Within r2SCAN on HSE06 geometries, Hf on La's site next to a vacancy of O in hexagonal La2O3 in P-3m1 (charge -3, spin 1, on the O site with 4 La at a mean 2.39 Å, about Cs symmetry, nucleus: La with 6 O at 2.38 to 3.01 Å, with the most spin) (remark: hardly checked against measurements for such a metal; the ground state is unsure; the orbital term is left out, and may be large; the isotropic part lacks core polarization) is found to have an isotropic hyperfine constant a_iso of ¹³⁹La of 79.0 MHz and an anisotropic ¹³⁹La hyperfine coupling constant b (A∥ = a + 2b) of -5.43 MHz.